compound & symmetry & system & functional & remark & ballistic conductance per width (Fermi level shifted by -0.2 eV) [G₀/nm] & ballistic conductance per width (Fermi level shifted by -0.1 eV) [G₀/nm] & ballistic conductance per width (Fermi level shifted by +0.1 eV) [G₀/nm] & ballistic conductance per width (Fermi level shifted by +0.2 eV) [G₀/nm] \\
\hline
NiAl & Pm-3m & free-standing 1.29 nm thick (100) film, 9 atomic layers, both faces Al-terminated, with 6.1 N atoms/nm² adsorbed in an ordered layer on the top face, 300 K, current along [011] & PBEsol on rescaled r2SCAN geometries & not checked against measurements & 14.4 & 14.0 & 14.5 & 15.3 \\